Simulation summary

2H-MoS₂ (P6₃/mmc, hexagonal), (Vac_Mo–Re_Mo) defect complex, 2H polytype, at the measured lattice, charge -1 by DFT (r2SCAN) (remark: such values missed their lab check, which had only other elements) → initial-state Mo 3d core-level binding-energy shift relative to the perfect crystal (single atom 4.1 Å from the defect center, lower value of the 2 inequivalent sites at that distance) -0.33 eV, initial-state ΔE_B(Mo 3d) w.r.t. perfect crystal (one atom at r = 4.1 Å from defect center, higher-valued of 2 site types at this r) -0.21 eV, initial-state Mo 3d core-level binding energy shift relative to the pristine crystal for an atom 4.2 Å from the defect center -0.24 eV, initial-state Mo 3d core-level binding energy shift relative to the pristine crystal for an atom 4.3 Å from the defect center -0.66 eV, initial-state Mo 3d core-level binding energy shift relative to the pristine crystal for an atom 4.7 Å from the defect center -0.25 eV, initial-state Mo 3d core-level binding energy shift relative to the pristine crystal for an atom 4.8 Å from the defect center -0.34 eV